{"formula": "MoN", "sg": "No. 156", "case": "scandium dopant on a molybdenum site (Sc_{Mo}), 1 in 18", "xc": "r2SCAN", "electronic density of states near the Fermi level (within about 0.4 eV) [states/eV per atom]": 0.514}